Calculated properties

MgNaKO2 [C2/c] | r2SCAN meta-GGA | NN Mg–O separation: 1.97 angstrom | NN Na–O separation: 2.26 angstrom | NN K–O separation: 2.77 angstrom